First-principles data

monoclinic Co$_4$SiGe$_3$ (Cm, no. 8) by DFT-r2SCAN (remark: doubtful: it includes the strain energy of another functional's geometry) => formation energy -0.13 eV/atom
PtMo3Te4Se4 (Pm) by rVV10 => formation energy -0.23 eV/atom
orthorhombic PdNiSi$_2$(010) (Pmn2$_1$, no. 31), 10.7 Å thin film by DFT-r2SCAN => mean distance to the nearest neighbour 2.334 Å, distance between the film's outermost nuclei 9.572 Å, shortest distance between two atoms 2.254 Å
orthorhombic WTe$_2$ (Pmn2$_1$, no. 31) by PBE+D3(BJ) => volume 24.8 Å³/atom
ScAlN2 (R-3m), (11-20) surface, 7.6 Å film by DFT (LDA) => electron affinity 3.61 eV
monoclinic GaAl$_2$PAs$_2$ (Cm, no. 8), $\mathrm{Te_{P}}$ defect, 1 out of 6 by DFT-r2SCAN (remark: doubtful) => substitution energy 1.66 eV
tetragonal Mg$_2$SSe (P$\bar{4}$m2, no. 115), $\mathrm{S_{Se}}$ (q = 0) defect, cell size N$_{atoms}$ = 32 by DFT-PBE => mean outward shift of the defect site's first shell of neighbours -0.093 Å, largest shift of a host atom 0.093 Å
cubic Cd$_4$Se$_3$S (P$\bar{4}$3m, no. 215) by DFT-PBEsol => calculated widest gap near the Fermi level 0.470 eV, calculated gap between filled and empty levels 0.470 eV